Relaxed structures from a DFT study of Ga on Ge's site next to N on Ge's site in Ge (Fd-3m)

They can include metastable forms and reference structures, such as a clean host or a free molecule. Learned potentials proposed many of the starting structures, and made any amorphous part.

A periodic cell (GaGe254N), relaxed in HSE06:
256
Lattice="-11.372 11.372 11.372 11.372 -11.372 11.372 11.372 11.372 -11.372" pbc="T T T"
Ge 8.525 8.53 -8.526
Ge 8.531 14.183 -8.523
Ge 7.102 7.106 -7.101
Ge 12.792 7.116 -7.114
Ge 9.952 9.983 -7.139
Ge 7.097 12.791 -7.096
Ge 8.527 5.685 -5.684
Ge 14.211 5.69 -5.689
Ge 11.367 8.548 -5.705
Ge 8.525 11.369 -5.686
Ge 5.681 14.21 -5.68
Ge 7.106 4.263 -4.263
Ge 12.793 4.266 -4.264
Ge 4.252 7.095 -4.252
Ge 9.951 7.117 -4.274
Ge 7.102 9.944 -4.263
Ge 14.216 2.846 -2.839
Ge 5.681 5.677 -2.834
Ge 11.369 5.69 -2.846
Ge 8.527 8.527 -2.842
Ge 5.662 11.347 -2.84
Ge 2.841 14.214 -2.841
Ge 8.524 14.208 -2.843
Ge 7.104 1.422 -1.422
Ge 12.793 1.422 -1.418
Ge 18.567 1.495 -1.379
Ge 4.249 4.263 -1.42
Ge 9.949 4.263 -1.42
Ge 15.642 4.264 -1.421
Ge 7.106 7.106 -1.419
Ge 12.793 7.107 -1.422
Ge 4.229 9.912 -1.417
Ge 9.951 9.951 -1.422
Ge 1.421 12.793 -1.418
Ge 7.095 12.78 -1.422
Ge 4.264 15.637 -1.421
Ge 1.42 18.483 -1.422
Ge 8.526 0 0
Ge 14.216 -0.001 0.004
Ge 19.903 -0.006 0.032
Ge 2.783 0.059 -0.022
Ge 5.678 2.845 -0.002
Ge 11.37 2.837 0.007
Ge 17.054 2.836 0.007
Ge 2.849 5.683 0.032
Ge 8.528 5.691 0.008
Ge 14.216 5.682 -0.003
Ge 0.006 8.533 0.007
Ge 5.692 8.534 0.006
Ge 11.372 8.529 0.001
Ge 2.844 11.371 0.004
Ge 8.531 11.374 0.001
Ge 0.006 14.217 0.007
Ge 5.686 14.214 0
Ge 2.842 17.061 0
Ge 1.334 4.275 1.334
Ge 1.411 -1.398 1.412
Ge 7.099 -1.415 1.42
Ge 12.792 -1.428 1.428
Ge 4.24 1.432 1.412
Ge 9.949 1.41 1.434
Ge 15.633 1.414 1.429
Ge 7.104 4.265 1.421
Ge 12.794 4.261 1.421
Ge 4.275 7.118 1.424
Ge 9.95 7.12 1.435
Ge 1.429 9.953 1.429
Ge 7.112 9.959 1.428
Ge -1.418 12.793 1.421
Ge 4.27 12.794 1.428
Ge 1.433 15.638 1.434
Ge -1.422 18.483 1.421
Ge 2.832 -2.828 2.833
Ge 8.525 -2.84 2.84
Ge 5.67 0.01 2.833
Ge -0.023 0.06 2.783
Ge 8.526 2.843 2.843
Ge 14.216 2.839 2.845
Ge 2.783 2.865 2.784
Ge 0.031 5.683 2.849
Ge 5.685 5.689 2.846
Ge 11.372 5.684 2.841
Ge 2.849 8.531 2.85
Ge 0.004 11.371 2.845
Ge -2.841 14.214 2.841
Ge -0.001 17.061 2.843
Ge 14.208 -2.851 2.855
Ge 11.37 -0.02 2.864
Ge 17.056 -0.007 2.85
Ge 8.531 8.552 2.868
Ge 5.693 11.378 2.855
Ge 2.863 14.216 2.864
Ge 1.411 1.432 4.241
Ge -1.42 4.263 4.249
Ge 4.232 4.263 4.233
Ge 15.674 4.259 4.229
Ge -1.417 9.912 4.229
Ge 7.099 -4.257 4.256
Ge 12.784 -4.277 4.279
Ge 9.946 -1.453 4.296
Ge 4.257 -1.414 4.258
Ge 15.631 -1.427 4.27
Ge 7.099 1.423 4.258
Ge 12.792 1.415 4.271
Ge 9.949 4.264 4.265
Ge -4.252 7.095 4.252
Ge 1.424 7.118 4.276
Ge 7.109 7.113 4.271
Ge 12.799 7.102 4.256
Ge 4.27 9.955 4.27
Ge 9.955 9.986 4.303
Ge 1.427 12.794 4.271
Ge 7.119 12.802 4.279
Ge -1.421 15.637 4.265
Ge 4.296 15.641 4.296
Ge 8.52 -5.677 5.676
Ge 11.368 -2.894 5.737
Ge 17.046 -2.851 5.694
Ge 5.679 -2.836 5.679
Ge 2.832 0.01 5.671
Ge 8.525 0.003 5.683
Ge 14.208 -0.012 5.694
Ge -0.003 2.845 5.679
Ge 5.667 2.847 5.667
Ge 11.372 2.843 5.687
Ge -2.835 5.677 5.681
Ge 2.846 5.689 5.686
Ge 8.529 5.687 5.688
Ge 14.239 5.683 5.663
Ge 0.005 8.534 5.692
Ge 5.694 8.54 5.694
Ge 11.377 8.523 5.682
Ge -2.841 11.347 5.663
Ge 2.855 11.378 5.694
Ge -5.68 14.21 5.682
Ge 0 14.214 5.687
Ge 5.737 14.219 5.737
Ge 14.154 -5.694 5.75
Ge 8.537 11.433 5.75
Ge 4.256 -4.257 7.1
Ge 1.42 -1.415 7.099
Ge 7.099 -1.413 7.1
Ge 12.784 -1.436 7.12
Ge -1.422 1.422 7.104
Ge 4.258 1.423 7.099
Ge 9.949 1.422 7.108
Ge 15.628 1.415 7.113
Ge -4.263 4.263 7.107
Ge 1.42 4.265 7.104
Ge 7.097 4.263 7.098
Ge 12.806 4.265 7.095
Ge -7.102 7.106 7.102
Ge -1.42 7.106 7.107
Ge 4.27 7.113 7.109
Ge 9.952 7.108 7.109
Ge -4.263 9.944 7.102
Ge 12.796 9.939 7.097
Ge 1.427 9.959 7.113
Ge 7.12 9.963 7.12
Ge -7.097 12.791 7.097
Ge -1.422 12.78 7.095
Ge 4.279 12.802 7.12
Ge 12.72 -7.15 7.195
Ge 7.172 -7.075 7.173
Ge 9.918 -4.33 7.173
Ge 5.676 -5.677 8.52
Ge 14.154 -2.908 8.537
Ge 2.839 -2.84 8.525
Ge 8.52 -2.833 8.52
Ge -0.001 0 8.527
Ge 5.683 0.003 8.525
Ge 11.368 -0.002 8.533
Ge 2.842 2.843 8.527
Ge 8.525 2.845 8.526
Ge -5.685 5.685 8.528
Ge 0.007 5.691 8.529
Ge 5.687 5.687 8.53
Ge 11.379 5.686 8.524
Ge -8.526 8.529 8.526
Ge -2.843 8.527 8.528
Ge 8.537 8.534 8.538
Ge 2.867 8.552 8.532
Ge -5.687 11.369 8.526
Ge 0 11.374 8.531
Ge 5.75 11.433 8.537
Ge -8.523 14.183 8.532
Ge -2.843 14.207 8.524
Ge 8.725 -8.305 8.725
Ge 11.148 -5.882 8.725
Ge 12.706 -9.863 9.94
N 9.899 -7.056 9.898
Ge 7.172 -4.33 9.919
Ge 4.296 -1.453 9.946
Ge 1.433 1.409 9.949
Ge 7.108 1.422 9.95
Ge -1.42 4.263 9.95
Ge 12.72 -4.352 9.993
Ge 9.951 -1.428 9.951
Ge 4.264 4.264 9.95
Ge 9.952 4.266 9.952
Ge -4.275 7.117 9.952
Ge 1.434 7.12 9.95
Ge 7.109 7.108 9.953
Ge -7.14 9.982 9.952
Ge -1.423 9.951 9.951
Ge 4.302 9.986 9.955
Ge 9.952 9.966 9.952
Ge 8.725 -5.882 11.148
Ga 11.162 -8.32 11.162
Ge 5.737 -2.894 11.368
Ge 2.863 -0.02 11.371
Ge 8.533 -0.002 11.369
Ge 0.006 2.837 11.37
Ge 5.686 2.843 11.373
Ge -2.847 5.69 11.37
Ge 2.841 5.684 11.373
Ge 8.524 5.686 11.38
Ge -5.705 8.548 11.368
Ge 0 8.529 11.372
Ge 5.681 8.523 11.378
Ge 11.369 8.537 11.37
Ge 9.94 -9.863 12.706
Ge 7.195 -7.15 12.72
Ge 9.992 -4.352 12.72
Ge 4.279 -4.277 12.785
Ge 1.428 -1.428 12.793
Ge 7.119 -1.436 12.785
Ge -1.418 1.422 12.794
Ge 4.27 1.415 12.793
Ge -4.264 4.266 12.793
Ge 1.421 4.261 12.794
Ge 7.095 4.265 12.807
Ge -7.114 7.116 12.792
Ge -1.423 7.107 12.793
Ge 4.256 7.102 12.8
Ge 7.097 9.939 12.796
Ge 5.75 -5.694 14.154
Ge 2.855 -2.851 14.209
Ge 8.537 -2.908 14.154
Ge 0.004 -0.001 14.216
Ge 5.694 -0.012 14.209
Ge -2.84 2.846 14.217
Ge 2.844 2.839 14.216
Ge -5.689 5.69 14.212
Ge -0.004 5.682 14.217
Ge 5.662 5.684 14.24
Ge 4.27 -1.427 15.632
Ge 1.429 1.414 15.634
Ge 7.113 1.415 15.628
Ge -1.421 4.264 15.643
Ge 4.229 4.26 15.675
Ge 5.694 -2.851 17.047
Ge 2.85 -0.007 17.056
Ge 0.006 2.836 17.054
Ge -1.379 1.495 18.567
Ge 0.032 -0.006 19.903

A periodic cell (GaGe254N, charge -2), relaxed in HSE06:
256
Lattice="-11.372 11.372 11.372 11.372 -11.372 11.372 11.372 11.372 -11.372" pbc="T T T"
Ge 12.788 9.944 -9.94
Ge 14.208 8.512 -8.51
Ge 11.36 11.373 -8.531
Ge 7.108 7.113 -7.11
Ge 12.795 7.075 -7.072
Ge 9.938 9.945 -7.114
Ge 8.527 5.687 -5.686
Ge 11.365 8.527 -5.685
Ge 8.48 11.38 -5.735
Ge 14.211 5.634 -5.63
Ge 7.116 4.259 -4.261
Ge 9.958 7.096 -4.259
Ge 7.105 9.95 -4.274
Ge 12.788 9.948 -4.262
Ge 9.92 12.791 -4.293
Ge 7.097 15.624 -4.284
Ge 12.816 4.169 -4.168
Ge 5.685 11.376 -2.85
Ge 11.355 11.378 -2.858
Ge 5.684 17.051 -2.85
Ge 8.541 2.839 -2.834
Ge 5.684 5.683 -2.844
Ge 11.379 5.668 -2.833
Ge 17.05 5.685 -2.844
Ge 8.529 8.529 -2.847
Ge 14.212 8.525 -2.841
Ge 2.847 14.21 -2.847
Ge 14.235 2.711 -2.692
Ge 7.108 1.42 -1.42
Ge 4.259 4.267 -1.422
Ge 9.947 4.268 -1.408
Ge 15.657 4.253 -1.412
Ge 7.102 7.112 -1.423
Ge 12.798 7.096 -1.414
Ge 4.265 9.953 -1.425
Ge 9.948 9.953 -1.424
Ge 1.428 12.786 -1.423
Ge 7.108 12.8 -1.426
Ge 4.263 15.635 -1.422
Ge 1.419 18.484 -1.414
Ge 12.861 1.285 -1.07
Ge 8.533 0.01 0.009
Ge 16.917 2.694 -0.006
Ge 5.68 2.842 -0.003
Ge 11.351 2.87 0.048
Ge 2.836 5.689 0.001
Ge 8.521 5.693 0.003
Ge 14.207 5.662 0.008
Ge 5.682 8.533 0.002
Ge 11.373 8.529 -0.006
Ge 2.846 11.369 0.004
Ge 8.527 11.378 -0.001
Ge 0.01 14.204 0.002
Ge 5.699 14.23 0.003
Ge 2.842 17.056 0.004
N 13.638 0.438 0.437
Ga 15.261 1.244 1.243
Ge 12.861 -1.069 1.284
Ge 7.108 -1.419 1.42
Ge 4.259 1.418 1.417
Ge 21.303 1.412 1.411
Ge 18.389 4.168 1.38
Ge 1.412 4.264 1.421
Ge 7.091 4.274 1.421
Ge 4.254 7.114 1.424
Ge 9.938 7.124 1.421
Ge 15.633 7.093 1.418
Ge 1.413 9.945 1.425
Ge 7.1 9.962 1.424
Ge -1.42 12.793 1.429
Ge 4.27 12.801 1.425
Ge 1.425 15.63 1.43
Ge -1.421 18.472 1.43
Ge 4.264 18.476 1.429
Ge 9.921 1.453 1.452
Ge 12.771 4.282 1.471
Ge 14.235 -2.691 2.71
Ge 16.917 -0.005 2.693
Ge 8.541 -2.833 2.838
Ge 5.68 -0.002 2.841
Ge 2.838 2.839 2.838
Ge 14.204 2.821 2.82
Ge 19.866 2.828 2.827
Ge -0.012 5.683 2.847
Ge 5.676 5.691 2.842
Ge 17.048 5.653 2.831
Ge 8.524 8.541 2.84
Ge 11.351 0.049 2.869
Ge 8.497 2.861 2.861
Ge 11.352 5.715 2.853
Ge -2.843 8.524 2.852
Ge 2.837 8.533 2.853
Ge 0.001 11.372 2.854
Ge 5.683 11.378 2.853
Ge -2.841 14.219 2.852
Ge 2.845 14.211 2.855
Ge 0.002 17.05 2.853
Ge 5.686 17.055 2.853
Ge 12.817 -4.168 4.168
Ge 18.389 1.381 4.167
Ge 15.604 4.25 4.249
Ge 7.116 -4.26 4.258
Ge 4.259 -1.422 4.266
Ge 9.947 -1.407 4.267
Ge 15.657 -1.411 4.252
Ge 1.412 1.422 4.264
Ge 7.092 1.421 4.273
Ge 12.772 1.472 4.282
Ge -1.446 4.252 4.251
Ge 4.256 4.26 4.259
Ge 9.942 4.275 4.274
Ge 1.414 7.106 4.273
Ge 7.106 7.11 4.258
Ge 12.793 7.116 4.27
Ge -1.413 9.945 4.281
Ge 4.262 9.953 4.28
Ge 9.962 9.957 4.253
Ge -4.241 12.793 4.291
Ge 1.431 12.783 4.283
Ge 7.109 12.8 4.275
Ge -1.412 15.627 4.285
Ge 4.269 15.624 4.284
Ge 14.211 -5.63 5.633
Ge 8.527 -5.685 5.686
Ge 5.685 -2.843 5.682
Ge 11.379 -2.833 5.667
Ge 17.05 -2.843 5.684
Ge 2.836 0.001 5.688
Ge 8.522 0.004 5.692
Ge 14.207 0.009 5.661
Ge -0.012 2.848 5.682
Ge 5.676 2.842 5.69
Ge 17.048 2.832 5.652
Ge 11.352 2.853 5.714
Ge -2.847 5.684 5.684
Ge 2.848 5.683 5.683
Ge 8.524 5.691 5.691
Ge 14.215 5.684 5.684
Ge 0.016 8.54 5.713
Ge 5.696 8.522 5.684
Ge 11.376 8.536 5.685
Ge -2.804 11.375 5.73
Ge 2.848 11.37 5.719
Ge 8.544 11.369 5.674
Ge 0.014 14.202 5.714
Ge 5.675 14.198 5.717
Ge 7.109 -7.109 7.112
Ge 12.795 -7.072 7.074
Ge 4.266 -4.268 7.107
Ge 9.958 -4.259 7.095
Ge 15.638 -4.264 7.104
Ge 7.102 -1.422 7.111
Ge 12.798 -1.414 7.096
Ge 4.254 1.425 7.114
Ge 9.938 1.422 7.123
Ge 15.633 1.419 7.092
Ge 1.414 4.274 7.105
Ge 7.106 4.258 7.109
Ge 12.793 4.271 7.116
Ge -1.423 7.108 7.107
Ge 4.269 7.104 7.103
Ge 9.96 7.108 7.107
Ge 15.632 7.108 7.107
Ge -4.268 9.948 7.104
Ge 7.129 9.946 7.091
Ge 1.467 9.921 7.159
Ge 4.297 12.746 7.164
Ge -1.35 12.775 7.184
Ge 14.208 -8.51 8.511
Ge 11.365 -5.684 8.526
Ge 8.529 -2.846 8.528
Ge 14.212 -2.84 8.524
Ge 5.682 0.002 8.533
Ge 11.373 -0.005 8.528
Ge 8.524 2.841 8.54
Ge -2.843 2.853 8.523
Ge 2.837 2.854 8.532
Ge 0.016 5.714 8.539
Ge 5.696 5.685 8.522
Ge 11.376 5.686 8.535
Ge -8.532 8.53 8.53
Ge -2.853 8.527 8.526
Ge 8.538 8.52 8.519
Ge -5.688 11.374 8.527
Ge 11.364 11.376 8.53
Ge 8.519 14.199 8.533
Ge 2.972 8.573 8.573
Ge 0.096 11.35 8.644
Ge 5.688 11.264 8.556
Ge 12.788 -9.94 9.943
Ge 9.938 -7.113 9.945
Ge 7.106 -4.274 9.949
Ge 12.788 -4.262 9.947
Ge 1.413 1.426 9.945
Ge -1.413 4.281 9.944
Ge -4.268 7.104 9.947
Ge 7.129 7.092 9.945
Ge 1.467 7.159 9.921
Ge -1.436 9.947 9.946
Ge 7.074 12.775 9.921
Ge 4.265 -1.424 9.952
Ge 9.948 -1.423 9.952
Ge 7.101 1.425 9.961
Ge 4.262 4.28 9.952
Ge 9.962 4.253 9.957
Ge -7.111 9.951 9.951
Ge 9.938 9.955 9.954
Ge 4.146 10.123 10.123
Ge 0.096 8.645 11.349
Ge 5.688 8.557 11.263
Ge 11.36 -8.53 11.373
Ge 8.48 -5.735 11.379
Ge 11.355 -2.857 11.377
Ge 5.685 -2.85 11.375
Ge 2.846 0.005 11.368
Ge 8.527 0 11.377
Ge 0.001 2.855 11.371
Ge 5.683 2.853 11.377
Ge -2.804 5.731 11.374
Ge 2.848 5.72 11.369
Ge 8.545 5.674 11.368
Ge -5.688 8.528 11.373
Ge 11.364 8.531 11.376
Ge -8.536 11.371 11.37
Ge 8.496 11.368 11.368
Ge 4.297 7.165 12.745
Ge 9.92 -4.292 12.79
Ge 1.428 -1.422 12.786
Ge 7.108 -1.426 12.8
Ge -1.42 1.43 12.792
Ge 4.27 1.426 12.8
Ge -4.241 4.292 12.792
Ge 1.431 4.284 12.782
Ge 7.109 4.276 12.799
Ge -1.35 7.184 12.774
Ge 7.074 9.922 12.774
Ge 2.847 -2.846 14.209
Ge 0.01 0.003 14.204
Ge 5.699 0.003 14.229
Ge -2.841 2.853 14.219
Ge 2.845 2.856 14.21
Ge 0.014 5.715 14.201
Ge 5.675 5.717 14.197
Ge 8.519 8.533 14.199
Ge 7.097 -4.283 15.623
Ge 4.263 -1.421 15.635
Ge 1.425 1.43 15.63
Ge -1.412 4.286 15.626
Ge 4.269 4.285 15.624
Ge 0.002 2.854 17.049
Ge 5.684 -2.85 17.05
Ge 2.842 0.004 17.056
Ge 5.685 2.854 17.054
Ge 1.419 -1.413 18.483
Ge -1.421 1.43 18.471
Ge 4.264 1.43 18.476

A periodic cell (GaGe254N), relaxed in r2SCAN:
256
Lattice="-11.3521 11.3521 11.3521 11.3521 -11.3521 11.3521 11.3521 11.3521 -11.3521" pbc="T T T"
Ge 8.51 8.516 -8.512
Ge 8.515 14.159 -8.509
Ge 7.089 7.094 -7.09
Ge 12.768 7.104 -7.102
Ge 9.933 9.966 -7.128
Ge 7.084 12.769 -7.085
Ge 8.512 5.676 -5.675
Ge 14.186 5.681 -5.68
Ge 11.347 8.534 -5.696
Ge 8.51 11.35 -5.677
Ge 5.67 14.186 -5.671
Ge 7.093 4.256 -4.256
Ge 12.769 4.259 -4.257
Ge 9.933 7.106 -4.268
Ge 7.089 9.928 -4.256
Ge 4.244 7.084 -4.246
Ge 14.19 2.842 -2.835
Ge 5.67 5.669 -2.83
Ge 11.349 5.681 -2.842
Ge 8.512 8.513 -2.838
Ge 5.652 11.329 -2.837
Ge 2.835 14.19 -2.836
Ge 8.508 14.184 -2.839
Ge 7.09 1.421 -1.42
Ge 12.77 1.421 -1.416
Ge 18.53 1.49 -1.378
Ge 4.24 4.256 -1.418
Ge 9.93 4.257 -1.418
Ge 15.614 4.257 -1.419
Ge 7.093 7.095 -1.418
Ge 12.769 7.095 -1.421
Ge 4.222 9.897 -1.415
Ge 9.932 9.934 -1.421
Ge 1.417 12.772 -1.416
Ge 7.082 12.759 -1.42
Ge 4.256 15.611 -1.419
Ge 8.51 0.001 -0.001
Ge 14.189 -0.001 0.003
Ge 19.867 -0.005 0.031
Ge 2.777 0.061 -0.023
Ge 5.667 2.841 -0.003
Ge 11.349 2.833 0.006
Ge 17.023 2.832 0.006
Ge 2.842 5.674 0.031
Ge 8.512 5.682 0.007
Ge 14.19 5.673 -0.004
Ge 0.005 8.518 0.006
Ge 5.68 8.519 0.005
Ge 11.351 8.515 0
Ge 2.838 11.352 0.003
Ge 8.515 11.355 0
Ge 0.005 14.193 0.006
Ge 5.675 14.19 0
Ge 2.836 17.032 -0.001
Ge 1.329 4.267 1.33
Ge 1.408 -1.394 1.408
Ge 7.085 -1.412 1.417
Ge 12.769 -1.424 1.424
Ge 4.232 1.43 1.408
Ge 9.93 1.408 1.43
Ge 15.605 1.413 1.426
Ge 7.09 4.258 1.418
Ge 12.77 4.255 1.418
Ge 4.266 7.106 1.421
Ge 9.931 7.108 1.431
Ge 1.425 9.937 1.426
Ge 7.099 9.942 1.424
Ge -1.417 12.772 1.418
Ge 4.262 12.773 1.424
Ge 1.429 15.612 1.43
Ge 2.827 -2.822 2.827
Ge 8.509 -2.834 2.834
Ge 14.183 -2.844 2.849
Ge 5.659 0.011 2.827
Ge 17.025 -0.006 2.844
Ge -0.024 0.061 2.778
Ge 8.51 2.839 2.837
Ge 14.19 2.835 2.839
Ge 2.777 2.861 2.778
Ge 0.03 5.674 2.843
Ge 5.674 5.68 2.84
Ge 11.351 5.675 2.836
Ge 2.843 8.517 2.844
Ge 0.002 11.352 2.839
Ge 5.682 11.359 2.848
Ge -2.837 14.19 2.836
Ge -0.002 17.032 2.837
Ge 11.349 -0.019 2.857
Ge 8.515 8.538 2.861
Ge 2.856 14.192 2.857
Ge 7.086 -4.249 4.249
Ge 4.249 -1.411 4.25
Ge 1.408 1.43 4.232
Ge 7.085 1.421 4.25
Ge -1.419 4.256 4.241
Ge 4.224 4.256 4.224
Ge 15.644 4.253 4.222
Ge -4.247 7.084 4.245
Ge 12.775 7.091 4.248
Ge -1.415 9.897 4.222
Ge 12.761 -4.268 4.27
Ge 9.927 -1.449 4.287
Ge 15.603 -1.423 4.262
Ge 12.769 1.414 4.262
Ge 9.931 4.257 4.256
Ge 1.42 7.106 4.267
Ge 7.095 7.101 4.262
Ge 4.261 9.938 4.262
Ge 9.937 9.968 4.293
Ge 1.424 12.773 4.262
Ge 7.105 12.78 4.27
Ge -1.42 15.611 4.256
Ge 4.286 15.614 4.287
Ge 8.504 -5.667 5.666
Ge 14.13 -5.682 5.737
Ge 11.347 -2.887 5.725
Ge 5.668 -2.831 5.669
Ge 17.016 -2.844 5.683
Ge 2.827 0.011 5.66
Ge 8.509 0.004 5.673
Ge 14.183 -0.01 5.683
Ge -0.004 2.841 5.668
Ge 5.655 2.843 5.656
Ge 11.351 2.839 5.676
Ge -2.831 5.669 5.671
Ge 2.84 5.68 5.675
Ge 8.513 5.678 5.677
Ge 14.212 5.675 5.653
Ge 0.004 8.519 5.681
Ge 5.682 8.525 5.683
Ge 11.356 8.509 5.671
Ge -2.838 11.329 5.653
Ge 2.848 11.359 5.683
Ge 8.52 11.411 5.737
Ge -5.672 14.186 5.671
Ge -0.001 14.19 5.676
Ge 5.724 14.194 5.725
Ge 4.248 -4.249 7.087
Ge 1.416 -1.412 7.086
Ge 7.086 -1.41 7.087
Ge 12.761 -1.432 7.106
Ge -1.421 1.421 7.091
Ge 4.249 1.421 7.086
Ge 9.93 1.42 7.095
Ge 15.599 1.414 7.1
Ge -4.257 4.256 7.094
Ge 1.417 4.258 7.091
Ge 7.084 4.257 7.084
Ge 12.782 4.258 7.082
Ge -7.091 7.094 7.09
Ge -1.419 7.095 7.094
Ge 4.261 7.101 7.096
Ge 9.933 7.097 7.096
Ge -4.257 9.928 7.09
Ge 1.423 9.942 7.1
Ge 7.105 9.945 7.106
Ge 12.772 9.923 7.085
Ge -7.086 12.77 7.085
Ge -1.421 12.759 7.082
Ge 4.269 12.78 7.106
Ge 7.158 -7.064 7.159
Ge 12.7 -7.135 7.178
Ge 9.902 -4.321 7.159
Ge 5.666 -5.667 8.505
Ge 14.13 -2.899 8.52
Ge 2.834 -2.834 8.509
Ge 8.504 -2.828 8.505
Ge -0.002 0.001 8.511
Ge 5.672 0.004 8.51
Ge 11.347 -0.001 8.517
Ge 2.836 2.839 8.511
Ge 8.509 2.841 8.51
Ge -5.676 5.676 8.512
Ge 0.006 5.682 8.513
Ge 5.676 5.678 8.514
Ge 11.358 5.677 8.509
Ge -8.513 8.516 8.51
Ge -2.839 8.513 8.512
Ge 2.86 8.538 8.515
Ge 8.521 8.52 8.522
Ge -5.678 11.35 8.51
Ge -0.001 11.355 8.516
Ge 5.736 11.411 8.52
Ge -8.51 14.159 8.516
Ge -2.84 14.184 8.509
Ge 8.704 -8.299 8.705
Ge 11.136 -5.867 8.705
Ge 12.681 -9.844 9.924
N 9.888 -7.05 9.888
Ge 7.158 -4.32 9.902
Ge 4.286 -1.449 9.928
Ge 9.932 -1.424 9.933
Ge 1.429 1.408 9.931
Ge 7.094 1.42 9.931
Ge -1.419 4.257 9.931
Ge 4.255 4.257 9.932
Ge 9.933 4.259 9.934
Ge -4.269 7.106 9.933
Ge 1.43 7.108 9.932
Ge 7.095 7.097 9.934
Ge 12.769 7.099 9.932
Ge -1.421 9.934 9.933
Ge 9.933 9.949 9.934
Ge -7.128 9.966 9.934
Ge 4.292 9.968 9.937
Ge 12.7 -4.34 9.974
Ga 11.147 -8.309 11.147
Ge 8.704 -5.866 11.137
Ge 5.724 -2.887 11.348
Ge 8.516 -0.001 11.348
Ge 0.005 2.833 11.35
Ge -2.843 5.681 11.349
Ge -5.697 8.534 11.348
Ge 11.348 8.523 11.349
Ge 2.856 -0.019 11.35
Ge 5.675 2.839 11.352
Ge 2.835 5.675 11.352
Ge 8.508 5.677 11.359
Ge -0.001 8.515 11.352
Ge 5.67 8.509 11.357
Ge 9.923 -9.844 12.682
Ge 7.177 -7.136 12.701
Ge 9.973 -4.34 12.701
Ge 4.269 -4.268 12.762
Ge 1.423 -1.424 12.77
Ge 7.105 -1.432 12.762
Ge -1.417 1.421 12.771
Ge 4.262 1.414 12.77
Ge -4.258 4.259 12.77
Ge 1.417 4.255 12.771
Ge 7.082 4.258 12.783
Ge -7.103 7.104 12.769
Ge -1.422 7.095 12.77
Ge 4.247 7.091 12.776
Ge 9.931 7.099 12.77
Ge 7.084 9.923 12.773
Ge 5.736 -5.682 14.131
Ge 8.519 -2.899 14.131
Ge 2.848 -2.844 14.184
Ge 0.002 0 14.19
Ge 5.682 -0.01 14.184
Ge -2.836 2.842 14.191
Ge 2.838 2.835 14.19
Ge -5.68 5.681 14.187
Ge -0.005 5.673 14.191
Ge 5.652 5.675 14.213
Ge 4.261 -1.423 15.604
Ge 1.425 1.413 15.606
Ge 7.099 1.414 15.6
Ge -1.42 4.257 15.615
Ge 4.221 4.253 15.645
Ge 5.682 -2.844 17.017
Ge 2.843 -0.006 17.026
Ge 0.005 2.832 17.024
Ge -1.379 1.49 18.53
Ge 0.03 -0.005 19.868
